DFT results

* CrSn(PO₄)₂ (space group P2₁/m, monoclinic): r2SCAN+U elastic constant (C44) 39.8 GPa, elastic constant (C55) 41.1 GPa, elastic constant (C66) 19.5 GPa, elastic constant (C15) -2.3 GPa, elastic constant (C25) -1.9 GPa, elastic constant (C35) 17.9 GPa
* LaMgInSn (space group Pmmm, orthorhombic): DFT-r2SCAN elastic constant (C44) 32.7 GPa, elastic constant (C55) 32.2 GPa, elastic constant (C66) 38.8 GPa
* thortveitite (Sc2Si2O7) (space group C2/m): DFT-r2SCAN elastic constant (C11) 317 GPa, elastic constant (C12) 108 GPa, elastic constant (C13) 127 GPa, elastic constant (C22) 240 GPa, elastic constant (C23) 141 GPa, elastic constant (C33) 268 GPa
* Ca₂(SO₄)(OH)₂ (space group C2/c, monoclinic): DFT-r2SCAN elastic constant (C11) 105 GPa, elastic constant (C12) 42.8 GPa, elastic constant (C13) 38.3 GPa, elastic constant (C22) 91.3 GPa, elastic constant (C23) 36.5 GPa, elastic constant (C33) 107 GPa
* PdZr₂Te₄ (space group C2/m, monoclinic): r2SCAN+rVV10 elastic constant (C11) 103 GPa, elastic constant (C12) 38.5 GPa, elastic constant (C13) 42.2 GPa, elastic constant (C22) 102 GPa, elastic constant (C23) 46.3 GPa, elastic constant (C33) 94.9 GPa
* Fe₁₃Ge₂ (space group P1̄, triclinic): DFT-r2SCAN elastic constant (C11) 274 GPa, elastic constant (C12) 110 GPa, elastic constant (C13) 103 GPa, elastic constant (C22) 245 GPa, elastic constant (C23) 129 GPa, elastic constant (C33) 236 GPa
* Ti₂CoSi₂ (space group P4/mbm, tetragonal): DFT-r2SCAN elastic constant (C11) 308 GPa, elastic constant (C12) 124 GPa, elastic constant (C13) 107 GPa, elastic constant (C33) 299 GPa, elastic constant (C44) 142 GPa, elastic constant (C66) 152 GPa
* Pd₆BiSe (space group R3̄m, rhombohedral): DFT-r2SCAN elastic constant (C11) 172 GPa, elastic constant (C12) 137 GPa, elastic constant (C13) 100 GPa, elastic constant (C33) 228 GPa, elastic constant (C44) 17.3 GPa, elastic constant (C14) -13.1 GPa